DFT results

formula	space group	system	method	remark	result
CrRh4CoAl2	P4/mmm	-	SevenNet-l3i5 (machine-learned potential)	-	mean atomic volume 13.4 A^3/atom
C3 Mo1 Nb1 Si1	#156	P3m1 site ordering, fraction of unlike pairs = 36%	PET-OMat-S (machine-learned potential)	doubtful: a label or description may not fit the structure that was computed	relative energy vs. the P3m1 ordering with 14% heteroatomic pairs -4.414 meV per atom
columbite-type cadmium metaniobate	-	-	MACE-MPA-0 (machine-learned potential)	-	mean atomic volume 13.1 A^3/atom
MgLa2Co2	Cmmm	-2.4% uniaxial strain along [001]	PBEsol+DMFT	-	highest long-lived on-site d-electron moment in the paramagnetic (PM) phase 0.395 μB; maximum equal-time d-shell moment 1.474 μB; effective mass enhancement 1.453
Hf3 In3 Ti2	#71	-	MACE-MPA-0 (machine-learned potential)	-	mean atomic volume 20.7 A^3/atom
Li2 Pd1 Y3	#123	-	r²SCAN	-	DOS near E$_{F}$ (about ±0.2 eV) 0.882 states/eV per atom
O'3-sodium nickelate	#12	-0.75% equibiaxial strain in (001)	r²SCAN	-	net spin moment 0.25 μB per atom
Co1 Fe2 Pd1	#139	-	PET-OMat-S (machine-learned potential)	-	mean atomic volume 12.7 A^3/atom